Computed values

HfZrSe<sub>2</sub>Te<sub>2</sub>, two-dimensional (2D) nanosheet, uniaxial strain of -2% parallel to the shortest primitive vector by PET-MAD-S 1.6 (machine-learned potential) → energy relative to the unstrained cell 2.793 meV/atom, uniaxial stress, positive in tension -1.036 N/m
LiInW<sub>2</sub>O<sub>8</sub> (lithium indium double tungstate) (C2/c), applied [100]–[010] shear of +1.5% by GGA-PBEsol → energy relative to the unstrained cell 0.302 meV/atom, shear stress 0.556 GPa
Sc<sub>3</sub>AlN<sub>4</sub> (C2/m), -0.8% biaxial strain parallel to (001) by r²SCAN → energy relative to the unstrained cell 2.062 meV/atom, mean in-plane stress, positive in tension -3.955 GPa
Al<sub>3</sub>As<sub>2</sub>Sb (P3m1), +0.75% [1-100] uniaxial strain by SevenNet-l3i5 (machine-learned potential) → energy relative to the unstrained cell 0.324 meV/atom, uniaxial stress, positive in tension 0.542 GPa
Ge<sub>3</sub>Si<sub>11</sub> (R3m), +0.5% [0001] uniaxial strain by GGA-PBEsol → energy relative to the unstrained cell 0.241 meV/atom, uniaxial stress, positive in tension 0.779 GPa
TaWMo2Se8 (Cm), +2.25% uniaxial strain along [010], other dimensions held by PBE+D3(BJ) → energy relative to the unstrained cell 5.285 meV/atom, uniaxial stress, positive in tension 3.750 GPa
YF<sub>3</sub> (yttrium(III) fluoride) (Pnma), +1.5% biaxial strain parallel to (001) by GGA-PBE → energy relative to the unstrained cell 2.532 meV/atom, mean in-plane stress, positive in tension 2.043 GPa
WMo<sub>3</sub>N<sub>4</sub> (P-6m2), ε = -4.5% along [0001], all other strain components zero by MACE-MPA-0 (machine-learned potential) → energy relative to the unstrained cell 59.70 meV/atom, uniaxial stress, positive in tension -45.13 GPa